Computed values

| Compound | System | Functional | Remark | ¹⁷O quadrupolar coupling constant C_Q [MHz] |
|---|---|---|---|---|
| amorphous InGaZnO4 | O atom (bonded to 1 In and 2 Ga; 3.02 Å from the defect) (the higher in coupling of 2 such) at interstitial H (charge +1; as a hydroxyl; nearest metals Ga at 2.5 Å, Ga at 2.6 Å, In at 2.6 Å, Ga at 2.9 Å and Zn at 3.1 Å) | LAK on r2SCAN geometries | such values missed their lab check; a learned potential made the glass | 4.35 |